Simulation summary

Task: estimate the r2SCAN+U result for Al2 Ge1 Mn1 O6 in R3, #146.
Answer: formation energy per atom -2.64 eV atom⁻¹

Q: What does r2SCAN meta-GGA give for Ga1 Mo2 Nb1 in Fm-3m, #225?
A: The formation energy per atom is 0.03 eV atom⁻¹.

Q: What does r2SCAN+rVV10 give for In1 Sb10 Te1 in P3m1, #156?
A: The calculated density is 6.59 g/cm³, the formation energy with respect to competing phases is 16 meV/atom, the atomisation energy per atom is 2.82 eV atom⁻¹ and the density of states at the Fermi level is 0.23 per eV per atom.

Task: estimate the r2SCAN meta-GGA result for As2 Cs2 Mo2 O16 Sn1 Ti1 in P-1, #2.
Answer: total magnetic moment per atom 0.00 μ_B/atom

Task: estimate the strained cells' stresses (r2SCAN+rVV10) result for S1 Te3 in P3121, #152 (temperature: 600, bands: hse06, carriers: electrons, doping: 19).
Answer: longitudinal modulus used as AMSET input 40 GPa

Task: estimate the r2SCAN meta-GGA result for F2 Mo3 O7 in Cmcm, #63.
Answer: reflectance contrast between polarisations at 555 nm 29 points

Task: estimate the r2SCAN meta-GGA result for a (0001)-oriented surface of wayneburnhamite (Ca2Pb3Si3O11) (remark: may be polar).
Answer: surface energy per unit area 0.90 J/m²

Q: What does HSE06 hybrid DFT give for Gd2 Pb1 S4 in I-42d, #122?
A: The formation energy per atom is -1.74 eV atom⁻¹.

Q: What does r2SCAN meta-GGA give for Au5 K1 in P6/mmm, #191?
A: The ρph(300 K) along the best-conducting direction (r2SCAN) is 6.89 micro-ohm cm, the maximum-to-minimum directional resistivity ratio from the r²SCAN functional is 2.38, the Ziman resistivity ρe-ph at T = 77 K (r²SCAN) is 2.58 micro-ohm cm, the temperature coefficient of resistivity (TCR) due to electron-phonon scattering at room temperature, calculated with r2SCAN is 0.339 % per K, the τ_Drude (300 K, r2SCAN) is 14.0 fs and the ħω_p (r²SCAN) is 5.58 eV.

Task: estimate the r2SCAN+rVV10 result for rock salt magnesium selenide in Fm-3m, #225.
Answer: calculated bandgap 2.43 eV
Experimentally, MgSe (zinc blende, F-43m) has a band gap of 4.05 eV (300 K).

Q: What does r2SCAN+rVV10 give for F1 O2 Y1 in P-6m2, #187?
A: The volume is 14.2 Å³/atom.

Task: estimate the r2SCAN meta-GGA result for Mg1 O6 Sr1 Te2 in Pnma, #62 (temperature: 300).
Answer: phonon thermal conductivity along the c axis at room temperature from r2SCAN Boltzmann transport calculations 0.64 W/(m·K)

Q: What does Boltzmann equation in r2SCAN give for Cu1 O5 Si2 in Pnnm, #58 (temperature: 300)?
A: The r2SCAN BTE mode-averaged phonon linewidth normalized by frequency at room temperature is 1.93 % and the off-diagonal share of the lattice thermal conductivity at room temperature from r2SCAN Boltzmann transport is 8.99 %.

Q: What does r2SCAN+rVV10 give for the Ba4 Bi2 S1 (100) surface in Pbam, #55?
A: The surface energy per unit area is 0.43 J/m².

Q: What does DFT-LDA give for Ba3 F12 Nd2 in P-6, #174?
A: The volume is 15.8 Å³/atom.

Task: estimate the r2SCAN meta-GGA result for the C3 Nb1 Ti2 (01-12) surface in P-3m1, #164.
Answer: surface energy per unit area 1.61 J/m²

Task: estimate the Boltzmann equation in r2SCAN result for Ge4 Li3 Mo1 Nb3 Ru4 in R3m, #160 (temperature: 300).
Answer: r2SCAN BTE mode-averaged phonon linewidth normalized by frequency at room temperature 0.33 % and off-diagonal share of the lattice thermal conductivity at room temperature from r2SCAN Boltzmann transport 2.35 %

Task: estimate the r2SCAN meta-GGA result for O4 Sb1 Sc1 in I41md, #109 (temperature: 300).
Answer: phonon thermal conductivity along the c axis at room temperature from r2SCAN Boltzmann transport calculations 22.10 W/(m·K)

Task: estimate the r2SCAN+rVV10 result for K1 Nb1 Te2 in P63/mmc, #194.
Answer: total magnetic moment per atom 0.00 μ_B/atom

Task: estimate the r2SCAN+U result for Na6NiO4 in Cc.
Answer: G-modulus 20 GPa and modulus of elasticity 55 GPa

Task: estimate the HSE06 hybrid DFT result for RbBiO3 in Cmcm.
Answer: formation energy per atom -1.01 eV atom⁻¹

Q: What does r2SCAN meta-GGA give for As2 Se1 Si1 Zn2 in I-4m2, #119?
A: The formation energy per atom is -0.43 eV atom⁻¹.

Q: What does G0W0@r2SCAN give for Ca7 Cl28 Ge4 in P-1, #2?
A: The calculated smallest direct gap from G₀W₀, neglecting the electron–hole interaction is 6.92 eV.

Task: estimate the r2SCAN meta-GGA result for H4 Mg1 Zr1 in R-3m, #166.
Answer: formation energy per atom -0.44 eV atom⁻¹

Task: estimate the r2SCAN meta-GGA result for Ba2HgTaO6 in Fm-3m.
Answer: signed spin polarisation of the current (majority +, minority −) 0.00 %, minimum plasma frequency over all directions 3.33 eV, highest Drude plasma frequency along any direction 3.33 eV, product of bulk resistivity and electron mean free path 20.8 10⁻¹⁶ Ω m², ρλ along the best axis 20.8 10⁻¹⁶ Ω m² and ρ0λ along the worst transport axis 20.8 10⁻¹⁶ Ω m²

Q: What does r2SCAN+U, with HSE06's ε∞ give for chromium niobate in P2/c, #13?
A: The static dielectric constant ε0 is 23.7.
As measured, CrNbO4 (P42/mnm) has a static permittivity of 22 (ceramic, at 4 GHz).

Task: estimate the r2SCAN meta-GGA result for N3 Ta1 Zr1 in R-3, #148.
Answer: B0 248 GPa

Q: What does r2SCAN meta-GGA give for K3In3Ge12Si8 in Pm-3n (temperature: 300)?
A: The κL along the highest-κ direction at room temperature (r2SCAN, BTE) is 4.37 W/(m·K), the average lattice thermal conductivity κL at room temperature without isotope scattering (Boltzmann transport equation, r2SCAN) is 4.45 W/(m·K), the four-phonon contribution to the total scattering rate of heat-carrying phonons at room temperature (r2SCAN) is 12 %, the mean free path above which phonons carry half of the heat at room temperature (Boltzmann transport, r²SCAN) is 132.3 nm, the lattice contribution to the thermal conductivity along a at room temperature (Boltzmann transport, r2SCAN functional) is 4.37 W/(m·K) and the lattice contribution to the thermal conductivity along b at room temperature (Boltzmann transport, r2SCAN meta-GGA) is 4.37 W/(m·K).

Q: What does r2SCAN meta-GGA give for Ir3Ge2 in P-3m1?
A: The frequency shift per unit pressure of the highest Gamma-point phonon is 1.67 cm⁻¹ per GPa, the Grüneisen parameter γ of the highest Γ-point mode is 1.42, the pressure coefficient of the highest-frequency Raman mode is 1.67 cm⁻¹ per GPa, the smallest zone-centre mode Grüneisen parameter γi (ω > 50 cm⁻¹) is 1.28, the B (hydrostatic compression) is 223 GPa and the frequency of the highest optical mode at q = 0 neglecting LO–TO splitting is 263 1/cm.

Q: What does r2SCAN+rVV10 give for Br1 Cl3 Ge1 Na2 in Cm, #8?
A: The B0 is 19 GPa.

Q: What does HSE06 hybrid DFT give for zinc blende beryllium selenide?
A: The calculated bandgap is 3.47 eV.
In the lab, it shows a band gap of 4.0 eV.

Task: estimate the r2SCAN+rVV10 result for the (13-3) surface of AgSn2Sb3 in Cc.
Answer: surface energy per unit area 0.57 J/m²